{"formula": "clean TiN(100)", "case": "bis(acetylacetonato)dioxomolybdenum adsorbed on a full inhibitor layer of butanethiol (bound by BuSH → C4H9S* + ½ H2; 5.6 per nm²), less one molecule per cell,, lateral cell area: 1.78 nm²", "xc": "r2SCAN+rVV10", "remark": "its electronic state is in doubt; the reference layer relaxed to a lower form", "closest approach of the molecule's Mo to any inhibitor H atom [Å]": 3.16, "precursor Mo height above the top non-hydrogen atom of the undisturbed layer [Å]": 1.7, "net Bader charge of the adsorbed molecule [e]": -0.04}
{"formula": "Mo(110) (clean surface)", "case": "MoO2Cl2 adsorbed on a full inhibitor layer of (dimethylamino)dimethyl(3,3,3-trifluoropropyl)silane (bound by SiMe2(C2H4CF3)(NMe2) → SiC7H15NF3* + ½ H2; 2.0 per nm²), lateral cell area: 1.54 nm²", "xc": "r2SCAN+rVV10", "remark": "the adsorbed precursor is ionized, so this holds only at about one per cell", "closest approach of the molecule's Mo to any inhibitor H atom [Å]": 2.94, "precursor Mo height above the top non-hydrogen atom of the undisturbed layer [Å]": -1.0, "net Bader charge of the adsorbed molecule [e]": -0.47}